DFT results

At the ωB97X-D3(BJ) level, RuH(O)F3 + AlH3 → RuH2(O)F2 + AlH2F (gas-phase ligand exchange) (remark: a species has a lower, rearranged form) shows a r(Ru–H) for the bond formed in the first product of 1.57 Å, a MBO(Ru–H) for the new bond in the first product of 0.88 and a Hirshfeld atomic charge of ruthenium in product 1 of 0.75 e.

According to ωB97X-D3(BJ), the reaction of RuH2(O)F2 with H2 to form RuH3(O)F and HF in the gas phase (remark: a species has a lower, rearranged form) has a r(Ru–H) for the bond formed in the first product of 1.57 Å, a MBO(Ru–H) for the new bond in the first product of 0.89 and a Hirshfeld atomic charge of ruthenium in product 1 of 0.62 e.

According to ωB97X-D3(BJ), gaseous RuH(hfac)(CO)2 (name: dicarbonyl(hexafluoroacetylacetonato)hydridoruthenium) has a Ru(center)–H(ligand) distance of 1.534 Å, a Ru(center)–O(ligand) distance of 2.069 Å, a Ru(center)–C(ligand) distance of 1.868 Å, a C-Ru-C bond angle of 91 degrees, an angle C-Ru-H of 85 degrees and a smallest angle subtended at ruthenium by its carbon and oxygen neighbours of 91 degrees.